DFT results

C6H16I2N2Pd (space group C2/c), at 3 GPa by HSE06 => CBM effective mass 1.02 m0
C8H5ClN4 (space group P-1), at 4.5 GPa by HISS => CBM effective mass 1.06 m0
BaF2 (space group P63/mmc), at 4 GPa by HSE06 => CBM effective mass 0.57 m0
C2Cl16Si6 (space group P-1) by HSE06+D3 (remark: doubtful) => CBM effective mass 1.61 m0
ZrPt2Se6 (space group C2/m), +2.4% biaxial strain in the (001) plane, other dimensions held by TM => CBM effective mass 0.71 m0
MgZnSn2P4O16 (space group C2/m), +3% biaxial strain parallel to (001) by r2SCAN+rVV10 => CBM effective mass 0.49 m0
ZnSnSSe (space group P63mc), +1% biaxial strain parallel to (0001) by MS-PBEl => CBM effective mass 0.45 m0
Ba2LaTaO6 (space group C2/m) by r2SCAN (remark: doubtful) => CBM effective mass 0.76 m0